{"compound": "BiInS3", "space_group": "P21/m, no. 11", "system": "Sn incorporated on the In sublattice (Sn_In)", "method": "r2SCAN+rVV10 with HSE06 band edges", "remark": "further charges may be stable", "(1+/1−) charge transition level above the VBM [eV]": 1.46, "(1+/1−) charge transition level below the CBM [eV]": 0.51}
{"compound": "Pb2O3", "space_group": "R-3", "system": "interstitial H", "method": "r2SCAN+rVV10 with HSE06 band edges", "remark": "further charges may be stable", "(1+/1−) charge transition level above the VBM [eV]": 1.60, "(1+/1−) charge transition level below the CBM [eV]": 0.68}
{"compound": "kesterite-type Cu2ZnGeTe4", "system": "Al incorporated on the Ge sublattice (Al_Ge)", "method": "r2SCAN+rVV10 with HSE06 band edges", "(0/1−) charge transition level above the VBM [eV]": 0.02, "(0/1−) charge transition level below the CBM [eV]": 0.53}
{"compound": "HfO2", "space_group": "Pca21, no. 29", "system": "vacancy–H complex (Vac_Hf–H_i)", "method": "HSE06", "remark": "the host may rearrange around v_Hf–H_i(+1); the host may rearrange around v_Hf–H_i(0)", "(1+/0) charge transition level above the VBM [eV]": 1.35, "(1+/0) charge transition level below the CBM [eV]": 4.73}
{"compound": "Sn6SiO8", "space_group": "F-43m, no. 216", "system": "O vacancy defect (Vac_O), site 16e at 0.9 0.9 0.9", "method": "HSE06", "remark": "further charges may be stable; The perfect crystal gains by a distortion that a defect or a carrier set off in another calculation, so it is probably unstable at 0 K, and these numbers are for the undistorted form", "(2+/1+) charge transition level above the VBM [eV]": 0.80, "(2+/1+) charge transition level below the CBM [eV]": 1.41, "(1+/0) charge transition level above the VBM [eV]": 0.86, "(1+/0) charge transition level below the CBM [eV]": 1.34, "(0/2−) charge transition level above the VBM [eV]": 2.00, "(0/2−) charge transition level below the CBM [eV]": 0.20}
{"compound": "ordered CuAlTe1.5S0.5", "space_group": "C2, no. 5", "system": "interstitial H (H_i)", "method": "r2SCAN+rVV10 with HSE06 band edges", "(1+/1−) charge transition level above the VBM [eV]": 0.56, "(1+/1−) charge transition level below the CBM [eV]": 1.50}
{"compound": "hexagonal CdTe", "system": "interstitial H (H_i)", "method": "HSE06", "(1+/1−) charge transition level above the VBM [eV]": 1.26, "(1+/1−) charge transition level below the CBM [eV]": 0.36}
{"compound": "Rb2Bi2(SeO3)3F2", "space_group": "Cm, no. 8", "system": "antisite F on the O sublattice (F_O), site 2a at 0.94 0 0.42", "method": "HSE06", "remark": "further charges may be stable", "(1+/0) charge transition level above the VBM [eV]": 2.45, "(1+/0) charge transition level below the CBM [eV]": 2.07, "(0/1−) charge transition level above the VBM [eV]": 2.68, "(0/1−) charge transition level below the CBM [eV]": 1.85}
{"compound": "ZnInGaO4", "space_group": "R3m", "system": "Bi on In's site", "method": "r2SCAN with HSE06 band edges", "remark": "further charges may be stable", "(2+/1+) charge transition level above the VBM [eV]": 1.42, "(2+/1+) charge transition level below the CBM [eV]": 1.59, "(1+/0) charge transition level above the VBM [eV]": 1.63, "(1+/0) charge transition level below the CBM [eV]": 1.38}
{"compound": "Lu2Ti4O11", "space_group": "C2/c, no. 15", "system": "antisite Lu on the Ti sublattice (Lu_Ti), site 8f at 0.03 0.48 0.4", "method": "r2SCAN with HSE06 band edges", "remark": "further charges may be stable", "(0/1−) charge transition level above the VBM [eV]": 0.98, "(0/1−) charge transition level below the CBM [eV]": 3.83}
{"compound": "olivine-type Ca2SiS4", "system": "antisite S on the Si sublattice (S_Si)", "method": "HSE06", "(1−/2−) charge transition level above the VBM [eV]": 2.41, "(1−/2−) charge transition level below the CBM [eV]": 1.84, "(2−/4−) charge transition level above the VBM [eV]": 3.49, "(2−/4−) charge transition level below the CBM [eV]": 0.76}
{"compound": "rhombohedral LaOF", "space_group": "R-3m", "system": "O vacancy", "method": "r2SCAN with HSE06 band edges", "remark": "further charges may be stable", "(2+/1+) charge transition level above the VBM [eV]": 3.50, "(2+/1+) charge transition level below the CBM [eV]": 2.35, "(1+/0) charge transition level above the VBM [eV]": 4.62, "(1+/0) charge transition level below the CBM [eV]": 1.23}
{"compound": "CdZn3S4", "space_group": "P-43m", "system": "S vacancy", "method": "DD-RSH-CAM", "(2+/0) charge transition level above the VBM [eV]": 1.85, "(2+/0) charge transition level below the CBM [eV]": 1.75, "(0/1−) charge transition level above the VBM [eV]": 3.44, "(0/1−) charge transition level below the CBM [eV]": 0.16, "(1−/2−) charge transition level above the VBM [eV]": 3.59, "(1−/2−) charge transition level below the CBM [eV]": 0.01}
{"compound": "clausthalite (PbSe)", "system": "N incorporated on the Se sublattice (N_Se)", "method": "r2SCAN+rVV10 with HSE06 band edges", "(0/1−) charge transition level above the VBM [eV]": 0.00, "(0/1−) charge transition level below the CBM [eV]": 0.72}
{"compound": "monoclinic BaBiO3", "space_group": "C2/m, no. 12", "system": "N incorporated on the O sublattice (N_O), site 8j at 0.04 0.26 0.3", "method": "HSE06", "remark": "further charges may be stable", "(1+/1−) charge transition level above the VBM [eV]": 0.55, "(1+/1−) charge transition level below the CBM [eV]": 0.13}
{"compound": "beta-Si3N4", "system": "Mg–Si complex (Mg_Si–Si_N)", "method": "HSE06", "(1−/2−) charge transition level above the VBM [eV]": 3.96, "(1−/2−) charge transition level below the CBM [eV]": 1.82, "(2−/3−) charge transition level above the VBM [eV]": 4.25, "(2−/3−) charge transition level below the CBM [eV]": 1.53}
{"compound": "Sr3ZnPdO6", "space_group": "R-3c, no. 167", "system": "O self-interstitial (O_i)", "method": "r2SCAN with HSE06 band edges", "(1+/0) charge transition level above the VBM [eV]": 0.94, "(1+/0) charge transition level below the CBM [eV]": 2.89, "(0/1−) charge transition level above the VBM [eV]": 2.63, "(0/1−) charge transition level below the CBM [eV]": 1.20, "(1−/2−) charge transition level above the VBM [eV]": 2.72, "(1−/2−) charge transition level below the CBM [eV]": 1.10}
{"compound": "SrCaSn", "space_group": "Pnma, no. 62", "system": "Sn self-interstitial (Sn_i)", "method": "r2SCAN with HSE06 band edges", "(1−/2−) charge transition level above the VBM [eV]": 0.66, "(1−/2−) charge transition level below the CBM [eV]": 0.01}
{"compound": "zinc-blende Ge0.5Si0.5", "system": "Ga incorporated on the Ge sublattice (Ga_Ge)", "method": "r2SCAN with HSE06 band edges", "(0/1−) charge transition level above the VBM [eV]": 0.03, "(0/1−) charge transition level below the CBM [eV]": 1.07}
{"compound": "3C-SiC", "space_group": "F-43m, no. 216", "system": "Al–B complex (Al_Si–B_Si)", "method": "HSE06", "(0/1−) charge transition level above the VBM [eV]": 0.50, "(0/1−) charge transition level below the CBM [eV]": 1.72, "(1−/2−) charge transition level above the VBM [eV]": 1.01, "(1−/2−) charge transition level below the CBM [eV]": 1.22}
{"compound": "monoclinic Ga2O3", "system": "Bi incorporated on the Ga sublattice (Bi_Ga), site 4i at 0.34 0 0.19", "method": "HSE06", "remark": "further charges may be stable", "(2+/1+) charge transition level above the VBM [eV]": 1.85, "(2+/1+) charge transition level below the CBM [eV]": 2.35, "(1+/0) charge transition level above the VBM [eV]": 2.02, "(1+/0) charge transition level below the CBM [eV]": 2.19}
{"compound": "GaVO4", "space_group": "C2/m", "system": "Cl on O's site, site 4i at 0.14 0 1.0", "method": "r2SCAN with HSE06 band edges", "remark": "further charges may be stable", "(1+/0) charge transition level above the VBM [eV]": 2.49, "(1+/0) charge transition level below the CBM [eV]": 1.22}
{"compound": "BaAl(BO3)F2", "space_group": "P-62c, no. 190", "system": "vanadium incorporated on the Al sublattice", "method": "HSE06", "(2+/1+) charge transition level above the VBM [eV]": 1.30, "(2+/1+) charge transition level below the CBM [eV]": 7.00, "(1+/0) charge transition level above the VBM [eV]": 3.06, "(1+/0) charge transition level below the CBM [eV]": 5.24, "(0/1−) charge transition level above the VBM [eV]": 5.62, "(0/1−) charge transition level below the CBM [eV]": 2.68}
{"compound": "2H-WS2", "space_group": "P63/mmc", "system": "interstitial Al", "method": "HSE06", "remark": "further charges may be stable", "(3+/2+) charge transition level above the VBM [eV]": 0.06, "(3+/2+) charge transition level below the CBM [eV]": 1.53, "(2+/1+) charge transition level above the VBM [eV]": 0.40, "(2+/1+) charge transition level below the CBM [eV]": 1.19, "(1+/0) charge transition level above the VBM [eV]": 1.51, "(1+/0) charge transition level below the CBM [eV]": 0.08}